DFT results

Task: estimate the HSE12 result for Ti10ON in No. 2 (remark: doubtful: it includes the strain energy of another functional's geometry).
Answer: ΔE_mix vs. C2/c Ti5O and C2/c Ti5N -3.811 meV/atom